Computed values

| formula | symmetry | method | bulk elastic modulus [GPa] |
|---|---|---|---|
| copper titanium niobium sulfide Cu6TiNbS8 | No. 115 | r2SCAN meta-GGA | 41 |
| La8As4P3S | No. 166 | r²SCAN+rVV10 | 76 |
| inverse trirutile Mn2TeO6 | No. 136 | r²SCAN+U | 175 |
| calcium lanthanum platinum germanide CaLaPtGe2 | No. 12 | r2SCAN meta-GGA | 75 |
| Ba3CaB24 | P4/mmm | r2SCAN meta-GGA | 151 |
| intermetallic Ba2Ag3InAl4 | No. 115 | r2SCAN meta-GGA | 55 |
| intermetallic HfZrGa2 | No. 119 | r2SCAN meta-GGA | 128 |
| tantalum vanadium carbide TaV5C4 | No. 12 | r2SCAN meta-GGA | 244 |
| KSCN | No. 57 | r2SCAN meta-GGA | 19 |
| CsPaTeO6 | No. 74 | r2SCAN meta-GGA | 96 |
| PtTeSe4 | No. 12 | r²SCAN+rVV10 | 35 |
| Ti2PdIn | P21/m | r2SCAN meta-GGA | 126 |
| O3-LiTiS2 | - | r2SCAN meta-GGA | 66 |
| lithium yttrium sulfide LiYS2 | No. 166 | r2SCAN meta-GGA | 51 |
| chromium zirconium sulfide Cr2ZrS4 | No. 12 | r2SCAN meta-GGA | 75 |
| Fe(SO4)2 | No. 1 | r²SCAN+U | 32 |